[MS-B86bl] HfSnSe2Te2 in P-3m1, #164, neutral antisite Sn on the Hf sublattice, supercell size: 24 atoms: near-Fermi-level density of states (DOS, window half-width ≈ 0.4 eV) = 0.217 states/eV per atom
[HSE06] Pt3Ag2 in P1, #1: near-Fermi-level density of states (DOS, window half-width ≈ 0.4 eV) = 0.572 states/eV per atom
[r2SCAN] Y4Zn3In in R-3m, #166: near-Fermi-level density of states (DOS, window half-width ≈ 0.4 eV) = 0.695 states/eV per atom
[HSE12s] SrPdAuSn2 in Cmme, #67: near-Fermi-level density of states (DOS, window half-width ≈ 0.4 eV) = 0.356 states/eV per atom